Calculated properties

| formula | space group | functional | result |
|---|---|---|---|
| NaSnBr3 | Cmc21 | r2SCAN+rVV10 | formation enthalpy -1.36 eV/atom |
| L12 TaCo3 | Pm-3m | HSE12 | frequency of the lowest Γ-point optical mode (negative values denote imaginary frequencies) 181.1 cm-1 |